crystal & symmetry & case & theory & remark & net magnetization [μB/atom] \\
\hline
CoRu5Sn6 & C2/m & +2.4% biaxial strain in the (001) plane & r2SCAN meta-GGA & doubtful: the cells may be in different spin or electronic states, so their differences needn't come from the stated change & 0.45 \\
CrPt$_{5}$P & P4/mmm, #123 & - & DFT (PBEsol) & - & 0.46 \\
Lu2Os2O7 & Fd-3m & - & DFT (PBEsol) & - & 0.07 \\
Y$_{5}$Mo$_{2}$O$_{12}$ & C2/m, #12 & uniaxial [100] strain of +3%, laterally clamped & HSE06 hybrid DFT & - & 0.05 \\